DFT results

Q: What does ωB97X-D3(BJ) give for gaseous Pb(OH)⁻ (triplet, anion of: hydroxolead)?
A: The r(Pb-O) is 2.204 Å.

Task: estimate the ωB97X-D3(BJ) result for gaseous PbO2 (name: lead dioxide).
Answer: Pb–O distance (center to ligand) 1.861 Å and O–Pb–O valence angle 180 degrees

Q: What does PBE0-D3(BJ) give for gaseous Pb(OH)3?
A: The Pb-O bond length (central atom to ligand) is 2.096 Å, the IAO atomic charge at the Pb centre is 1.26 e and the q_Bader(Pb), central atom is 1.56 e.

Task: estimate the ωB97X-D3(BJ) result for gaseous Pb(OH)3⁻ (singlet, anion of: trihydroxolead).
Answer: Pb–O distance (center to ligand) 2.175 Å and O–Pb–O valence angle 92 degrees